Simulation summary

Within DFT (r2SCAN), the (110) surface of rutile rhodium dioxide (9.5 Å film) is found to have a mean distance to the nearest neighbour of 1.939 Å, a distance between the film's outermost nuclei of 8.778 Å and a shortest distance between two atoms of 1.888 Å.
The (001) surface of anatase hafnium oxide (10.6 Å film) was studied in DFT (PBE), where its ionization potential equals 5.89 eV.
Ba4Cl5F3 (Pm) was studied in DFT (PBEsol), where its bulk modulus equals 38 GPa.
As substituting for Si in Pd2Ni2SiGe3 (Pm) (1 in 4) was studied in optB88-vdW, where its density of states within about 0.4 eV of the Fermi level equals 0.354 states/eV per atom.
Within DFT (PBE), Co8 Nb3 (C2/m) is found to have a volume of 12.5 Å³/atom.
A two-dimensional (2D) nanosheet of Al5 Ga1 Se6 was studied in PBE0@PBE (remark: doubtful), where its electron affinity equals 3.09 eV.
A neutral native Si interstitial in trigonal barium disilicide (P-3m1) (54-atom cell, Si-rich) was studied in DFT (PBE), where its formation energy equals 2.53 eV.
The (010) surface of C1 Ir1 S4 (P21/c) (11.3 Å film) was studied in WC, where its density of states within about 0.2 eV of the Fermi level equals 0.213 states/eV per atom.
Within DFT (PBE), C1 Ge2 K2 S1 (P3m1) is found to have a lattice constant a of 3.488 Å, a lattice constant c of 12.25 Å, a density of 3.441 g/cm³, a mean distance to the nearest neighbour of 2.553 Å and a shortest distance between two atoms of 2.096 Å.
ZnCdHfGeO6 (R3) was studied in DFT (PBE), where its formation energy equals -1.99 eV/atom.
A two-dimensional (2D) nanosheet of Ga1 S1 Sb1 Se2 was studied in DFT (PBEsol), where its electron effective mass equals 0.33 m_e.
Within DFT (LDA), InGa2AlO6 (R3) (remark: doubtful) is found to have a hole mass (harmonic mean over directions) of 2.166 m_e.
The neutral Se vacancy (site 3 of 3) in ordered MoSe1.5Te0.5 (P3m1) (24-atom cell, from the pure elements) was studied in DFT (LDA) (remark: doubtful: it includes the strain energy of another functional's geometry), where its formation energy equals 3.31 eV.
The (010) surface of Cd1 Mg1 Te4 Zn2 (Cm) (9.0 Å film) was studied in SevenNet-l3i5 (machine-learned potential), where its surface energy equals 0.21 J/m2.
The (001) surface of pyrite-type nickel disulfide (11.0 Å film) was studied in DFT (r2SCAN), where its work function equals 4.97 eV.
Within DFT (PBE), the (10-10) surface of anti-CdI2-type tantalum hemicarbide (8.0 Å film) is found to have a density of states within about 0.2 eV of the Fermi level of 0.781 states/eV per atom.